Simulation summary

| crystal | symmetry | theory | energy of formation [eV/atom] |
|---|---|---|---|
| Ti₄C₂AsSe | #187 | r²SCAN | -1.1 |